α-cristobalite SiO2(101) with 4.9 single silanols per nm², band of the rock of CH3 bonded to C (the highest in wavenumber of 3 such; 4 modes per cell) at the reacting site after the step O-H* + Mo(NtBu)2(NMe2)2 → O-Mo(NtBu)2(NMe2)* + HNMe2, 1.6 nm² cell / r2SCAN+rVV10 (remark: such values missed their lab check in r2SCAN+rVV10; the product may have lower forms) / ν̃_harm of the band's lowest-wavenumber component: 1037 cm-1 / ω_harm (highest mode of the band): 1042 cm-1